Relaxed structures from a DFT study of these cases:
- H2 adsorbed on TiN(111), with a full layer of O in the places of the next N, and H on one O in three, carrying the product of O-H* + Ru(dmbd)(CO)3 → O-Ru(CO)3(dmbd·H)*
- the reaction Ru(CO)3(dmbd·H)* + H2 → RuH(CO)3(dmbd·H)* + H* (with that H on an atom that held the fragment) on TiN(111), with a full layer of O in the places of the next N, and H on one O in three, carrying the product of O-H* + Ru(dmbd)(CO)3 → O-Ru(CO)3(dmbd·H)*
- the reaction Ru(CO)3(dmbd·H)* + H2 → Ru(CO)2(dmbd·H)(H2)* + CO on TiN(111), with a full layer of O in the places of the next N, and H on one O in three, carrying the product of O-H* + Ru(dmbd)(CO)3 → O-Ru(CO)3(dmbd·H)*
- the reaction Ru(CO)3(dmbd·H)* + H2 → RuH(CO)3* + dmbd·H2 on TiN(111), with a full layer of O in the places of the next N, and H on one O in three, carrying the product of O-H* + Ru(dmbd)(CO)3 → O-Ru(CO)3(dmbd·H)*

They can include metastable forms and reference structures, such as a clean host or a free molecule. Learned potentials proposed many of the starting structures, and made any amorphous part.

A slab (C8H16N36O26RuTi48), relaxed in r2SCAN+rVV10 with the first 48 atoms held:
135
Lattice="10.3475 0 0 -5.1737 8.9612 0 0 0 30" pbc="T T F"
O 1.725 0 6
O 6.898 0 6
O -0.862 1.494 6
O 4.312 1.494 6
O 1.725 2.987 6
O 6.898 2.987 6
O -0.862 4.481 6
O 4.312 4.481 6
O -3.449 5.974 6
O 1.725 5.974 6
O -0.862 7.468 6
O 4.312 7.468 6
Ti 3.449 0 6.95
Ti 8.623 0 6.95
Ti 0.862 1.494 6.95
Ti 6.036 1.494 6.95
Ti -1.725 2.987 6.95
Ti 3.449 2.987 6.95
Ti 0.862 4.481 6.95
Ti 6.036 4.481 6.95
Ti -1.725 5.974 6.95
Ti 3.449 5.974 6.95
Ti -4.312 7.468 6.95
Ti 0.862 7.468 6.95
N 0 0 8.169
N 5.174 0 8.169
N 2.587 1.494 8.169
N 7.761 1.494 8.169
N 0 2.987 8.169
N 5.174 2.987 8.169
N -2.587 4.481 8.169
N 2.587 4.481 8.169
N 0 5.974 8.169
N 5.174 5.974 8.169
N -2.587 7.468 8.169
N 2.587 7.468 8.169
Ti 1.725 0 9.389
Ti 6.898 0 9.389
Ti -0.862 1.494 9.389
Ti 4.312 1.494 9.389
Ti 1.725 2.987 9.389
Ti 6.898 2.987 9.389
Ti -0.862 4.481 9.389
Ti 4.312 4.481 9.389
Ti -3.449 5.974 9.389
Ti 1.725 5.974 9.389
Ti -0.862 7.468 9.389
Ti 4.312 7.468 9.389
N 0.859 1.498 10.614
N 6.035 1.495 10.612
N -1.72 2.987 10.614
N 3.454 2.987 10.613
N 0.86 4.478 10.611
N 6.035 4.476 10.614
N -1.728 5.978 10.613
N 3.449 5.976 10.609
N -4.308 7.467 10.613
N 0.865 7.467 10.609
N -1.729 8.956 10.611
N 3.448 8.959 10.61
Ti 10.346 0 11.836
Ti 2.587 1.491 11.834
Ti 7.761 1.495 11.834
Ti 0.004 2.997 11.85
Ti 5.181 2.981 11.848
Ti -2.585 4.479 11.843
Ti 2.587 4.476 11.829
Ti -0.008 5.973 11.832
Ti 5.171 5.971 11.832
Ti 2.588 7.469 11.845
Ti -0.006 8.958 11.829
Ti -2.592 7.468 11.851
N 1.729 5.973 13.046
N 4.314 1.507 13.066
N 9.484 1.493 13.073
N 1.71 2.981 13.065
N 6.884 2.991 13.07
N -0.858 4.466 13.071
N 4.316 4.475 13.069
N -3.438 5.984 13.073
N -0.874 7.466 13.067
N 4.302 7.469 13.059
N -3.442 8.948 13.068
N 1.731 8.958 13.054
Ti 3.49 0.069 14.245
Ti 0.896 1.417 14.249
Ti 6.073 1.431 14.238
Ti 3.365 2.995 14.249
Ti 0.897 4.546 14.239
Ti 0.835 7.463 14.224
Ti 5.954 7.465 14.248
Ti 8.635 0.013 14.28
Ti 8.54 2.977 14.251
Ti 6.075 4.555 14.256
Ti -1.665 5.906 14.261
Ti 3.466 5.958 14.253
O 2.587 1.492 15.264
O 7.759 1.481 15.272
O -2.585 4.479 15.27
O 2.579 4.482 15.259
O 0.037 5.981 15.305
O 5.166 5.975 15.268
O 0 8.957 15.266
O 5.171 8.959 15.269
O -0.001 2.983 15.382
O 5.171 2.992 15.384
O -2.585 7.467 15.384
O 2.566 7.457 15.353
H 0.004 2.984 16.345
H 5.155 3.03 16.347
H -2.609 7.467 16.346
H 0.677 8.371 16.918
H 8.52 0.183 17.281
Ru 2.041 6.972 17.342
H 7.233 1.64 17.497
C 3.27 5.612 17.587
H 0.899 8.419 17.678
O 4.022 4.8 17.894
H 4.393 7.948 18.084
C 3.413 8.423 18.095
C 6.954 1.962 18.498
H 5.857 1.981 18.564
H 7.274 3.004 18.615
C 1.356 6.482 18.98
C 3.059 8.947 19.418
C 7.509 1.118 19.605
O 0.912 6.157 19.992
H 3.975 7.181 20.237
C 3.563 8.129 20.586
C 7.174 1.64 20.968
H 6.088 1.666 21.111
H 7.516 2.675 21.072
H 4.358 8.651 21.124
H 2.777 7.896 21.306
H 7.608 1.058 21.777
